Calculated properties

When Ag3SI (R3) is calculated with HSE06, the calculated least direct gap is 1.90 eV. In the lab, Ag3SI (α, Im-3m) shows an optical gap of 1.47 eV (298 K, quenched, photoacoustic spectroscopy).
We ran r2SCAN+U on manganese chromium iodide (MnCrI4) (P2/c) and found that its calculated band gap is 1.00 eV.
We ran HSE06 on TlBa2IO6 (Fm-3m) and found that its calculated band gap is 2.08 eV.
When TlTaOCl4 (C2) is calculated with HSE06, the calculated band gap is 3.04 eV.